Computed values

crystal & space group & method & V/N [Å^3/atom] \\
\hline
CdMnO2 & P3m1 & r²SCAN+U & 15 \\